O diffusion along the coincidence interface of Mo(110) with Si-terminated 3C-SiC(111), matched at 6:5 surface cells, rotated by 19.5°, SiC strained by 2.3% and 0.2%; RPBE (remark: the same calculation in r2SCAN missed its lab check; an idealized interface); [-111] diffusion activation energy, migration plus any defect formation 1.50 eV; [1-12] diffusion activation energy, migration plus any defect formation 1.62 eV
Re grain-boundary diffusion in the (11-22)[1-100] symmetric tilt GB of HCP Ru; r²SCAN (remark: this method missed its lab check); [1-100] diffusion activation energy, migration plus any defect formation 4.48 eV; [11-2-3] diffusion activation energy, migration plus any defect formation 3.56 eV; activation energy in the easiest direction minus the bulk value -1.74 eV; lowest grain-boundary diffusion activation energy relative to bulk, including the segregation energy -1.78 eV
lateral Ti transport along the coincidence interface of the (111) face of Cu with the Si-terminated (111) face of 3C-SiC, 13:9 heterointerface supercell, azimuthal angle 13.9°, misfit strain of -1.4% and -1.4% accommodated in SiC; GGA-PBEsol (remark: the same calculation in r2SCAN missed its lab check; an idealized interface); [-101] diffusion activation energy, migration plus any defect formation 2.37 eV; [1-21] diffusion activation energy, migration plus any defect formation 2.37 eV; activation energy in the easiest direction minus the bulk value 0.40 eV; lowest grain-boundary diffusion activation energy relative to bulk, including the segregation energy -0.50 eV
Pt diffusion along the Ir(111)/Ti-terminated TiN(111) coincidence interface, 16:13 heterointerface supercell, azimuthal angle 13.9°, misfit strain of 0.8% and 0.8% accommodated in TiN; GGA-PBEsol (remark: the same calculation in r2SCAN missed its lab check; an idealized interface; metastable, as the host can rebuild around the defect); [-101] diffusion activation energy, migration plus any defect formation 3.88 eV; [1-21] diffusion activation energy, migration plus any defect formation 3.88 eV; activation energy in the easiest direction minus the bulk value -0.66 eV; lowest grain-boundary diffusion activation energy relative to bulk, including the segregation energy -1.04 eV
Cl diffusion along the Σ11 (113)[1-10] symmetric tilt grain boundary in fcc Cu; r²SCAN (remark: this method missed its lab check); [1-10] diffusion activation energy, migration plus any defect formation 1.17 eV; [33-2] diffusion activation energy, migration plus any defect formation 1.40 eV; activation energy in the easiest direction minus the bulk value -0.27 eV; lowest grain-boundary diffusion activation energy relative to bulk, including the segregation energy -0.78 eV
Cl diffusion along the coincidence interface of Cu(111) with Ru(0001), matched at 13:12 surface cells, rotated by 16.1°, Ru strained by -2.7% and -2.7%; GGA-PBEsol (remark: the same calculation in r2SCAN missed its lab check; an idealized interface); [-101] diffusion activation energy, migration plus any defect formation 1.61 eV; [1-21] diffusion activation energy, migration plus any defect formation 1.61 eV; activation energy in the easiest direction minus the bulk value 0.02 eV; lowest grain-boundary diffusion activation energy relative to bulk, including the segregation energy -0.44 eV
Al diffusion along the coincidence interface of Cu(111) with Al-terminated wurtzite AlN(0001), 13:9 heterointerface supercell, azimuthal angle 13.9°, misfit strain of -2.2% and -2.2% accommodated in AlN; r²SCAN (remark: this method missed its lab check; an idealized interface); [-101] diffusion activation energy, migration plus any defect formation 1.85 eV; [1-21] diffusion activation energy, migration plus any defect formation 1.85 eV; activation energy in the easiest direction minus the bulk value -0.04 eV; lowest grain-boundary diffusion activation energy relative to bulk, including the segregation energy -0.03 eV
Mg grain-boundary diffusion in the Σ = 11 (113)[1-10] symmetric tilt GB of FCC Rh; GGA-PBEsol (remark: the same calculation in r2SCAN missed its lab check); [1-10] diffusion activation energy, migration plus any defect formation 2.66 eV; [33-2] diffusion activation energy, migration plus any defect formation 3.53 eV; activation energy in the easiest direction minus the bulk value -1.26 eV; lowest grain-boundary diffusion activation energy relative to bulk, including the segregation energy -1.49 eV